Simulation summary

tetragonal Sn2GeSi in I-42d, no. 122 by r2SCAN's harmonic phonons -> fixed-lattice zero-point renormalisation (ZPR) of the bandgap using r2SCAN phonons -23 meV, ΔEg(300 K) at fixed lattice parameters with r2SCAN phonons -62 meV